DFT results

r²SCAN run on tetragonal PdFe₂ in I4/mmm, No. 139 finished: largest atomic moment = 3.08 μB, magnetisation = 1.88 T, size of the spin polarisation at Fermi level = 72 %, lead of parallel spins over the best other order = 10 meV per magnetic atom
r²SCAN+U run on tetragonal CrSrO₂ in P4/mmm, No. 123 finished: largest atomic moment = 2.82 μB, magnetisation = 0.00 T, lead of parallel spins over the best other order = -265 meV per magnetic atom